Calculated properties

crystal; case; method; remark; result
amorphous In-Zn-O with In:Zn = 5:1; "In atom (bonded to 5 O; 3.75 Å from the defect) at an O vacancy (charge 0; the missing O was bonded to 3 In; nearest metals In at 1.6 Å, In at 1.7 Å, In at 2.0 Å and In at 3.8 Å)"; LAK on r²SCAN geometries; "such values missed their lab check, which had only other elements; a learned potential made the glass; the sign means little, as η is near 1"; QCC C_Q for In-115 87 MHz
amorphous In-Ga-Zn oxide (In:Ga:Zn = 1:4:1); "In atom (with a share of the trapped electrons; neighbours O at 2.07, 2.10, 2.11 and 2.21 Å; nearest metal Ga at 2.61 Å; 4.79 Å from the defect) at interstitial H (charge -1; as a hydroxyl; nearest metals Ga at 2.5 Å, Ga at 2.6 Å, In at 2.8 Å, Ga at 2.8 Å and Ga at 3.6 Å)"; LAK on r²SCAN geometries; "such values missed their lab check, which had only other elements; a learned potential made the glass; metals trap two of the electrons, and in HSE06 such forms are almost never as stable as charge +1"; "QCC C_Q for In-115 257 MHz; EFG tensor asymmetry 0.54"
amorphous In-Ga-O with In:Ga = 2:1; "In atom (with a share of the trapped electrons; neighbours O at 2.10, 2.13, 2.17 and 2.24 Å; nearest metal In at 2.99 Å; 2.02 Å from the defect) at an O vacancy (charge 0; the missing O was bonded to 3 In; nearest metals In at 1.7 Å, In at 2.0 Å, In at 2.2 Å, In at 3.2 Å and In at 3.3 Å)"; LAK on r²SCAN geometries; "such values missed their lab check, which had only other elements; a learned potential made the glass; the sign means little, as η is near 1"; "QCC C_Q for In-115 -106 MHz; EFG tensor asymmetry 0.92"
amorphous InGaZnO4 of low density (5.53 g/cm³); "In atom (bonded to 5 O; 3.93 Å from the defect) at an O vacancy with one H 3.2 Å away (charge -1; as H on metal; the missing O was bonded to 3 In and 1 Ga; the metals nearest to the vacant site are Zn at 1.4 Å, In at 1.8 Å, In at 2.3 Å, Ga at 3.0 Å and Ga at 3.5 Å)"; HSE06 on r²SCAN geometries; "such values missed their lab check, which had only other elements; a learned potential made the glass; metals trap two of the electrons, and in HSE06 such forms are almost never as stable as charge +1; includes a lasting rearrangement of the glass"; QCC C_Q for In-115 148 MHz
amorphous In-Zn-O with In:Zn = 1:3; "In atom (bonded to 6 O; 3.70 Å from the defect) at an O vacancy holding one H (charge -1; as H on metal; the missing O was bonded to 3 In and 1 Zn; nearest metals Zn at 1.8 Å, In at 1.9 Å, Zn at 2.0 Å, In at 2.8 Å and In at 3.7 Å)"; r²SCAN; "such values missed their lab check, which had only other elements; a learned potential made the glass; it may ionize in a larger cell; metals trap two of the electrons, and in HSE06 such forms are almost never as stable as charge +1; includes a lasting rearrangement of the glass"; "QCC C_Q for In-115 141 MHz; EFG tensor asymmetry 0.77"
amorphous In-Ga-Zn-O (In:Ga:Zn = 1:1:4); "In atom (bonded to 4 O; to 5 O without the defect; 2.61 Å from the defect) at an O vacancy holding two H (charge +2; as one H on metal and a hydroxyl; the missing O was bonded to 1 In, 1 Ga and 2 Zn; nearest metals Ga at 1.9 Å, Zn at 2.0 Å, In at 2.6 Å, Ga at 3.3 Å and Zn at 3.5 Å)"; r²SCAN; "such values missed their lab check, which had only other elements; a learned potential made the glass; the structure isn't a minimum in HSE06"; "QCC C_Q for In-115 301 MHz; EFG tensor asymmetry 0.46"
amorphous In-Zn oxide (In:Zn = 2:1); "In atom (neighbours O at 2.18, 2.19, 2.20, 2.20 and 2.23 Å; H at 1.92 Å; nearest metal In at 3.03 Å; 1.92 Å from the defect) at an O vacancy holding one H (charge -1; as H on metal; the missing O was bonded to 3 In; nearest metals In at 1.7 Å, In at 1.9 Å, In at 2.2 Å, In at 3.3 Å and In at 3.7 Å)"; r²SCAN; "such values missed their lab check, which had only other elements; a learned potential made the glass; it may ionize in a larger cell; metals trap two of the electrons, and in HSE06 such forms are almost never as stable as charge +1"; "QCC C_Q for In-115 94 MHz; EFG tensor asymmetry 0.62"
amorphous In-Ga-O with In:Ga = 1:5; In atom (bonded to 5 O at 2.08 to 2.16 Å), defect-free, quenched sample 6; r²SCAN; "such values missed their lab check, which had only other elements; a learned potential made the glass"; "QCC C_Q for In-115 293 MHz; EFG tensor asymmetry 0.41"
In2O3 with an amorphous structure; In atom (bonded to 5 O at 2.07 to 2.23 Å), defect-free, quenched sample 7; HSE06 on r²SCAN geometries; "such values missed their lab check, which had only other elements; a learned potential made the glass"; QCC C_Q for In-115 208 MHz
amorphous In-Ga-Zn-O (In:Ga:Zn = 10:1:1); "In atom (bonded to 5 O and 1 H; to 5 O without the defect; 2.08 Å from the defect) at an O vacancy holding two H (charge 0; as two H on metals; the missing O was bonded to 2 Ga and 1 Zn; nearest metals Ga at 1.6 Å, Ga at 2.1 Å, Zn at 2.1 Å, Ga at 3.2 Å and In at 3.5 Å)"; HSE06 on r²SCAN geometries; "such values missed their lab check, which had only other elements; a learned potential made the glass; includes a lasting rearrangement of the glass"; QCC C_Q for In-115 -241 MHz
amorphous In-Ga oxide (In:Ga = 1:2); "In atom (with a share of the trapped electrons; neighbours O at 2.09, 2.14 and 2.22 Å; nearest metal In at 2.83 Å; 1.82 Å from the defect) at an O vacancy holding one H (charge -1; as H on metal; the missing O was bonded to 2 In and 2 Ga; nearest metals In at 1.8 Å, Ga at 2.0 Å, In at 2.1 Å, Ga at 2.5 Å and Ga at 3.7 Å)"; LAK on r²SCAN geometries; "such values missed their lab check, which had only other elements; a learned potential made the glass; metals trap two of the electrons, and in HSE06 such forms are almost never as stable as charge +1"; "QCC C_Q for In-115 -320 MHz; EFG tensor asymmetry 0.82"
amorphous In-Ga-Zn-O (In:Ga:Zn = 3:1:1); "In atom (bonded to 6 O; 2.68 Å from the defect) at an O vacancy holding two H (charge +2; as one H on metal and a hydroxyl; the missing O was bonded to 4 In; nearest metals In at 2.1 Å, In at 2.5 Å, In at 2.6 Å, In at 3.1 Å and In at 3.7 Å)"; r²SCAN; "such values missed their lab check, which had only other elements; a learned potential made the glass"; "QCC C_Q for In-115 170 MHz; EFG tensor asymmetry 0.68"
amorphous In-Ga-O with In:Ga = 3:1; In atom (bonded to 6 O at 2.12 to 2.36 Å), defect-free, quenched sample 5; r²SCAN; "such values missed their lab check, which had only other elements; a learned potential made the glass"; "QCC C_Q for In-115 -155 MHz; EFG tensor asymmetry 0.78"
amorphous In-Zn-O with In:Zn = 1:1; "In atom (bonded to 6 O; 3.44 Å from the defect) at an O vacancy with one H 2.3 Å away (charge -1; as H on metal; the missing O was bonded to 1 In and 3 Zn; the metals nearest to the vacant site are In at 1.5 Å, Zn at 1.7 Å, Zn at 1.9 Å, Zn at 2.4 Å and Zn at 3.4 Å)"; HSE06 on r²SCAN geometries; "such values missed their lab check, which had only other elements; a learned potential made the glass; it may ionize in a larger cell; metals trap two of the electrons, and in HSE06 such forms are almost never as stable as charge +1"; QCC C_Q for In-115 266 MHz
amorphous In-Ga-O with In:Ga = 1:1; In atom (bonded to 5 O at 2.08 to 2.24 Å), defect-free, quenched sample 7; r²SCAN; "such values missed their lab check, which had only other elements; a learned potential made the glass; the sign means little, as η is near 1"; "QCC C_Q for In-115 233 MHz; EFG tensor asymmetry 0.95"
amorphous In-Ga-Zn-O (In:Ga:Zn = 3:2:1); "In atom (bonded to 6 O; 3.84 Å from the defect) at an O vacancy holding two H (charge 0; as two H on metals; the missing O was bonded to 1 In, 1 Ga and 1 Zn; nearest metals Ga at 1.8 Å, Zn at 1.9 Å, In at 2.2 Å, Ga at 3.2 Å and Ga at 3.5 Å)"; r²SCAN; "such values missed their lab check, which had only other elements; a learned potential made the glass"; "QCC C_Q for In-115 -197 MHz; EFG tensor asymmetry 0.71"
amorphous In-Ga-Zn-O (In:Ga:Zn = 2:1:2); "In atom (bonded to 5 O; to 4 O without the defect; 3.70 Å from the defect) at an O vacancy (charge 0; the missing O was bonded to 2 In and 1 Zn; nearest metals In at 1.7 Å, In at 1.9 Å, Zn at 2.0 Å, Zn at 2.9 Å and Ga at 3.6 Å)"; HSE06 on r²SCAN geometries; "such values missed their lab check, which had only other elements; a learned potential made the glass"; QCC C_Q for In-115 243 MHz
amorphous In-Ga-Zn-O (In:Ga:Zn = 4:1:1); "In atom (with a share of the trapped electrons; neighbours O at 2.06, 2.18 and 2.20 Å; nearest metal In at 2.79 Å; 2.01 Å from the defect) at an O vacancy (charge 0; the missing O was bonded to 4 In; nearest metals In at 2.0 Å, In at 2.1 Å, In at 2.5 Å, In at 2.7 Å and Ga at 3.4 Å)"; r²SCAN; "such values missed their lab check, which had only other elements; a learned potential made the glass"; "QCC C_Q for In-115 -333 MHz; EFG tensor asymmetry 0.43"
amorphous In-Ga-Zn-O (In:Ga:Zn = 1:1:2); In atom (bonded to 6 O at 2.07 to 2.28 Å), defect-free, quenched sample 7; HSE06 on r²SCAN geometries; "such values missed their lab check, which had only other elements; a learned potential made the glass"; QCC C_Q for In-115 179 MHz
amorphous In-Ga-Zn-O (In:Ga:Zn = 5:1:6); "In atom (bonded to 6 O; 3.31 Å from the defect) at an O vacancy (charge +2; the missing O was bonded to 3 In; nearest metals In at 2.1 Å, In at 2.3 Å, In at 2.4 Å, In at 3.0 Å and In at 3.2 Å)"; HSE06 on r²SCAN geometries; "such values missed their lab check, which had only other elements; a learned potential made the glass"; QCC C_Q for In-115 179 MHz
amorphous In-Ga-Zn oxide (In:Ga:Zn = 2:3:1); In atom (bonded to 6 O at 2.09 to 2.61 Å), defect-free, quenched sample 7; HSE06 on r²SCAN geometries; "such values missed their lab check, which had only other elements; a learned potential made the glass"; QCC C_Q for In-115 181 MHz
amorphous In-Zn-O with In:Zn = 1:2; "In atom (bonded to 4 O and 1 H; to 5 O without the defect; 1.89 Å from the defect) at an O vacancy holding one H (charge +1; as H on metal; the missing O was bonded to 2 In and 1 Zn; nearest metals Zn at 1.8 Å, In at 2.0 Å, In at 2.3 Å, In at 3.2 Å and Zn at 3.5 Å)"; HSE06 on r²SCAN geometries; "such values missed their lab check, which had only other elements; a learned potential made the glass"; QCC C_Q for In-115 -82 MHz